Computed values

When Cu<sub>3</sub>Ge<sub>4</sub>RuSr<sub>2</sub> (#115) is calculated with r2SCAN meta-GGA, the avg. Bader charge (Sr) is 1.38 e, the avg. Bader charge (Ru) is -0.53 e, the avg. Bader charge (Cu) is -0.24 e and the avg. Bader charge (Ge) is -0.38 e.
When phenanthrene (C<sub>14</sub>H<sub>10</sub>) is calculated with r²SCAN+rVV10, the avg. Bader charge (C) is -0.04 e and the avg. Bader charge (H) is 0.05 e.
We ran r²SCAN+rVV10 on KSc<sub>5</sub>Se<sub>8</sub> (#12) and found that its avg. Bader charge (K) is 0.87 e, its avg. Bader charge (Sc) is 1.79 e and its avg. Bader charge (Se) is -1.23 e.
When BaF<sub>6</sub>Nb (#166) is calculated with r2SCAN meta-GGA, the avg. Bader charge (Ba) is 1.79 e, the avg. Bader charge (Nb) is 2.75 e and the avg. Bader charge (F) is -0.76 e.
We ran r2SCAN meta-GGA on CrMo<sub>2</sub>V (#123) and found that its avg. Bader charge (V) is 0.68 e, its avg. Bader charge (Mo) is -0.40 e and its avg. Bader charge (Cr) is 0.12 e.
We ran r²SCAN+rVV10 on Ca2PbHgCl8 (P2/m) and found that its avg. Bader charge (Ca) is 1.61 e, its avg. Bader charge (Pb) is 1.36 e, its avg. Bader charge (Hg) is 1.00 e and its avg. Bader charge (Cl) is -0.70 e.
We ran r²SCAN+rVV10 on GePa<sub>2</sub>S<sub>6</sub> (#58) and found that its avg. Bader charge (Pa) is 2.35 e, its avg. Bader charge (Ge) is 1.00 e and its avg. Bader charge (S) is -0.95 e.
When MoPt2-type VPt2 (Immm) is calculated with r2SCAN meta-GGA, the avg. Bader charge (V) is 1.30 e and the avg. Bader charge (Pt) is -0.65 e.
When C<sub>14</sub>H<sub>12</sub>ClNO<sub>3</sub>S (#2) is calculated with r²SCAN+rVV10, the avg. Bader charge (C) is 0.09 e, the avg. Bader charge (H) is 0.11 e, the avg. Bader charge (O) is -1.32 e, the avg. Bader charge (N) is -1.44 e, the avg. Bader charge (S) is 3.16 e and the avg. Bader charge (Cl) is -0.24 e.
When AuPrSb<sub>2</sub> (#129) is calculated with r²SCAN+rVV10, the avg. Bader charge (Pr) is 1.53 e, the avg. Bader charge (Au) is -0.57 e and the avg. Bader charge (Sb) is -0.48 e.
When O<sub>8</sub>TiZn<sub>4</sub>Zr (#12) is calculated with r2SCAN meta-GGA, the avg. Bader charge (Zn) is 1.35 e, the avg. Bader charge (Zr) is 2.65 e, the avg. Bader charge (Ti) is 2.34 e and the avg. Bader charge (O) is -1.30 e.
When F<sub>5</sub>Rb<sub>2</sub>Sc (#12) is calculated with r2SCAN meta-GGA, the avg. Bader charge (Rb) is 0.91 e, the avg. Bader charge (Sc) is 2.23 e and the avg. Bader charge (F) is -0.81 e.